compound, symmetry, system, method, E_surf [J m-2]
HfSnGe₂O₈ (010), "Cmmm, #65", 9.9 Å thin film, DFT-r2SCAN, 1.43